First-principles data

Within DFT (PBEsol), Rb2SiH6 (Fm-3m) (-3% biaxial strain in the (111) plane) is found to have a hole eff. mass (directional harmonic avg.) of 1.165 m0, an energy relative to the unstrained structure of 4.757 meV atom⁻¹ and a ⟨σ∥⟩ (tension positive) of -1.365 GPa.

Within LDA+U, rhombohedral KBiSn₂O₆ (R3) (cell parameters taken from KBiTi₂O₆) is found to have a computed energy gap of 2.95 eV.